First-principles data

Crystal	observed	Functional	Remark	Result
CsS(011) on Ca<sub>2</sub>SiO<sub>4</sub>(010)	-	r²SCAN+rVV10 with HSE06 band edges	-	ΔE<sub>v</sub> (CsS relative to Ca<sub>2</sub>SiO<sub>4</sub>) 2.03 eV; ΔE<sub>c</sub> (CsS relative to Ca<sub>2</sub>SiO<sub>4</sub>) -1.19 eV
BeTe(100) on Ga<sub>2</sub>AsP(001) [zincblende (100)], coincidence cell 4	-	r²SCAN+rVV10	not checked against measurements	ΔE<sub>v</sub> (BeTe relative to Ga<sub>2</sub>AsP) 0.37 eV; ΔE<sub>c</sub> (BeTe relative to Ga<sub>2</sub>AsP) 1.01 eV
orthorhombic Ag₂BaSnSe₄ (001)/trirutile MgSb₂O₆ (001) heterostructure	-	r²SCAN+rVV10 with HSE06 band edges	-	ΔE<sub>v</sub> (Ag<sub>2</sub>BaSnSe<sub>4</sub> relative to MgSb<sub>2</sub>O<sub>6</sub>) 3.10 eV; ΔE<sub>c</sub> (Ag<sub>2</sub>BaSnSe<sub>4</sub> relative to MgSb<sub>2</sub>O<sub>6</sub>) 0.71 eV
AlGaAs<sub>2</sub>(100) [zincblende (110)] on Ga<sub>2</sub>AsP(100) [zincblende (110)]	-	r²SCAN+rVV10	not checked against measurements	ΔE<sub>v</sub> (AlGaAs<sub>2</sub> relative to Ga<sub>2</sub>AsP) -0.03 eV; ΔE<sub>c</sub> (AlGaAs<sub>2</sub> relative to Ga<sub>2</sub>AsP) -0.04 eV
NaTlO<sub>2</sub>(10-14) on InSb(100)	-	r²SCAN+rVV10 with HSE06 band edges	-	ΔE<sub>v</sub> (NaTlO<sub>2</sub> relative to InSb) -2.25 eV; ΔE<sub>c</sub> (NaTlO<sub>2</sub> relative to InSb) -0.51 eV
cubic ZnS(100) on t-HfO<sub>2</sub>(100)	-	r²SCAN+rVV10 with HSE06 band edges	-	ΔE<sub>v</sub> (ZnS relative to HfO<sub>2</sub>) 2.05 eV; ΔE<sub>c</sub> (ZnS relative to HfO<sub>2</sub>) -0.85 eV
ZrSiO<sub>4</sub>(100) on Cu<sub>2</sub>CdSnTe<sub>4</sub>(101)	-	r²SCAN+rVV10 with HSE06 band edges	-	ΔE<sub>v</sub> (ZrSiO<sub>4</sub> relative to Cu<sub>2</sub>CdSnTe<sub>4</sub>) -3.89 eV; ΔE<sub>c</sub> (ZrSiO<sub>4</sub> relative to Cu<sub>2</sub>CdSnTe<sub>4</sub>) 2.09 eV
P4mm PbTiO3(210) on Pa-3 PtAs2(100)	-	r²SCAN+rVV10 with HSE06 band edges	-	ΔE<sub>v</sub> (PbTiO<sub>3</sub> relative to PtAs<sub>2</sub>) -1.48 eV
Pnma LaBO3(101) on Pnma SrCO3(101)	-	r²SCAN+rVV10 with HSE06 band edges	-	ΔE<sub>v</sub> (LaBO<sub>3</sub> relative to SrCO<sub>3</sub>) 0.15 eV; ΔE<sub>c</sub> (LaBO<sub>3</sub> relative to SrCO<sub>3</sub>) 0.49 eV
BeTe(110) on Si(110)	-	r²SCAN+rVV10	-	ΔE<sub>v</sub> (BeTe relative to Si) -0.30 eV
AgAlSe<sub>2</sub>(110) on MgSiAs<sub>2</sub>(110)	-	r²SCAN+rVV10 with HSE06 band edges	not checked against measurements	ΔE<sub>v</sub> (AgAlSe<sub>2</sub> relative to MgSiAs<sub>2</sub>) -0.64 eV; ΔE<sub>c</sub> (AgAlSe<sub>2</sub> relative to MgSiAs<sub>2</sub>) -0.09 eV
ZnTe(110) on CuInSe<sub>2</sub>(110)	-	r²SCAN+rVV10 with HSE06 band edges	-	ΔE<sub>v</sub> (ZnTe relative to CuInSe<sub>2</sub>) 0.07 eV
CdSnAs<sub>2</sub>(110) on InAs(110)	-	r²SCAN+rVV10	not checked against measurements	ΔE<sub>v</sub> (CdSnAs<sub>2</sub> relative to InAs) 0.02 eV; ΔE<sub>c</sub> (CdSnAs<sub>2</sub> relative to InAs) -0.01 eV
cubic ZnS(110) on Ge<sub>2</sub>Sb<sub>2</sub>Te<sub>5</sub>(0001)	-	r²SCAN+rVV10 with HSE06 band edges	-	ΔE<sub>v</sub> (ZnS relative to Ge<sub>2</sub>Sb<sub>2</sub>Te<sub>5</sub>) -1.85 eV; ΔE<sub>c</sub> (ZnS relative to Ge<sub>2</sub>Sb<sub>2</sub>Te<sub>5</sub>) 1.22 eV
SnO<sub>2</sub>(110) on SiGe(110)	-	r²SCAN+rVV10 with HSE06 band edges	-	ΔE<sub>v</sub> (SnO<sub>2</sub> relative to SiGe) -3.16 eV; ΔE<sub>c</sub> (SnO<sub>2</sub> relative to SiGe) -1.31 eV
P-4m2 AlInAs2(100) [zincblende (110)] on F-43m GaAs(110)	-	r²SCAN+rVV10 with HSE06 band edges	not checked against measurements	ΔE<sub>v</sub> (AlInAs<sub>2</sub> relative to GaAs) -0.14 eV; ΔE<sub>c</sub> (AlInAs<sub>2</sub> relative to GaAs) -0.05 eV
P21/c ZrO2(11-1) on Fm-3m RbCl(100)	-	r²SCAN+rVV10 with HSE06 band edges	-	ΔE<sub>v</sub> (ZrO<sub>2</sub> relative to RbCl) 0.06 eV; ΔE<sub>c</sub> (ZrO<sub>2</sub> relative to RbCl) -1.03 eV
K<sub>3</sub>P(10-10) on hexagonal GaN(11-20)	-	r²SCAN+rVV10 with HSE06 band edges	-	ΔE<sub>v</sub> (K<sub>3</sub>P relative to GaN) 1.88 eV; ΔE<sub>c</sub> (K<sub>3</sub>P relative to GaN) -0.45 eV
I-42d ZnSiAs2(100) on Pmc21 AlInN2(100) [wurtzite (11-20)]	-	r²SCAN+rVV10 with HSE06 band edges	-	ΔE<sub>v</sub> (ZnSiAs<sub>2</sub> relative to AlInN<sub>2</sub>) 1.48 eV; ΔE<sub>c</sub> (ZnSiAs<sub>2</sub> relative to AlInN<sub>2</sub>) 0.66 eV
RbPrSe<sub>2</sub>(0001) on CaF<sub>2</sub>(111)	-	r²SCAN+rVV10 with HSE06 band edges	4f levels left out	ΔE<sub>v</sub> (RbPrSe<sub>2</sub> relative to CaF<sub>2</sub>) 7.31 eV; ΔE<sub>c</sub> (RbPrSe<sub>2</sub> relative to CaF<sub>2</sub>) 0.33 eV
Mg<sub>3</sub>NF<sub>3</sub>(100) on TlSbTe<sub>2</sub>(10-14)	-	r²SCAN+rVV10 with HSE06 band edges	-	ΔE<sub>v</sub> (Mg<sub>3</sub>NF<sub>3</sub> relative to TlSbTe<sub>2</sub>) -2.33 eV
CdSiAs<sub>2</sub>(101) on CuInSe<sub>2</sub>(101)	-	r²SCAN+rVV10	this method missed its lab check	ΔE<sub>v</sub> (CdSiAs<sub>2</sub> relative to CuInSe<sub>2</sub>) 0.04 eV; ΔE<sub>c</sub> (CdSiAs<sub>2</sub> relative to CuInSe<sub>2</sub>) 1.14 eV
Na<sub>2</sub>HgO<sub>2</sub>(110) on InGaAs<sub>2</sub>(100) [zincblende (110)]	-	r²SCAN+rVV10 with HSE06 band edges	-	ΔE<sub>v</sub> (Na<sub>2</sub>HgO<sub>2</sub> relative to InGaAs<sub>2</sub>) -2.23 eV; ΔE<sub>c</sub> (Na<sub>2</sub>HgO<sub>2</sub> relative to InGaAs<sub>2</sub>) 0.01 eV
ZrS<sub>2</sub>(0001) on PtS(110)	-	r²SCAN+rVV10 with HSE06 band edges	-	ΔE<sub>v</sub> (ZrS<sub>2</sub> relative to PtS) -1.04 eV; ΔE<sub>c</sub> (ZrS<sub>2</sub> relative to PtS) -0.94 eV
SiGe(110) on Si<sub>3</sub>Ge(112) [diamond structure (110)]	-	r²SCAN+rVV10	not checked against measurements	ΔE<sub>v</sub> (SiGe relative to Si<sub>3</sub>Ge) 0.18 eV; ΔE<sub>c</sub> (SiGe relative to Si<sub>3</sub>Ge) 0.41 eV
F-43m CdS(110) on P43212 Cu2S(101)	the interface of CdS with Cu2S: conduction band offset 0 eV (in size, XPS)	r²SCAN+rVV10 with HSE06 band edges	-	ΔE<sub>v</sub> (CdS relative to Cu<sub>2</sub>S) -1.03 eV; ΔE<sub>c</sub> (CdS relative to Cu<sub>2</sub>S) -0.24 eV
BeTe(110) on CdSiAs<sub>2</sub>(110), coincidence cell 3	-	r²SCAN+rVV10 with HSE06 band edges	this method missed its lab check	ΔE<sub>v</sub> (BeTe relative to CdSiAs<sub>2</sub>) -0.19 eV; ΔE<sub>c</sub> (BeTe relative to CdSiAs<sub>2</sub>) 0.74 eV
P63/mmc LaSeF(10-10) on Fm-3m CdF2(110)	-	r²SCAN+rVV10 with HSE06 band edges	-	ΔE<sub>v</sub> (LaSeF relative to CdF<sub>2</sub>) 4.48 eV; ΔE<sub>c</sub> (LaSeF relative to CdF<sub>2</sub>) 1.70 eV
BaPdS<sub>2</sub>(110) on GaS(0001)	-	r²SCAN+rVV10 with HSE06 band edges	-	ΔE<sub>v</sub> (BaPdS<sub>2</sub> relative to GaS) 1.27 eV; ΔE<sub>c</sub> (BaPdS<sub>2</sub> relative to GaS) 0.20 eV
SrTiO<sub>3</sub>(110) on InGaSb<sub>2</sub>(100) [zincblende (110)]	-	r²SCAN+rVV10 with HSE06 band edges	-	ΔE<sub>v</sub> (SrTiO<sub>3</sub> relative to InGaSb<sub>2</sub>) -3.04 eV; ΔE<sub>c</sub> (SrTiO<sub>3</sub> relative to InGaSb<sub>2</sub>) 0.18 eV
F-43m AlAs(110) on I-42d ZnSnAs2(110)	-	r²SCAN+rVV10	not checked against measurements	ΔE<sub>v</sub> (AlAs relative to ZnSnAs<sub>2</sub>) -0.71 eV; ΔE<sub>c</sub> (AlAs relative to ZnSnAs<sub>2</sub>) 0.68 eV
F-43m BeTe(110) on F-43m SiGe(110), fit 2	-	r²SCAN+rVV10 with dielectric-dependent hybrid r²SCAN band edges	this method missed its lab check	ΔE<sub>v</sub> (BeTe relative to SiGe) -0.84 eV; ΔE<sub>c</sub> (BeTe relative to SiGe) 0.87 eV